| Compound | Space group | System | Method | Ionization energy [eV] |
|---|---|---|---|---|
| HfMoN2O2 | C2/m | (110) face, 11.2 Å thick film | WC | 5.98 |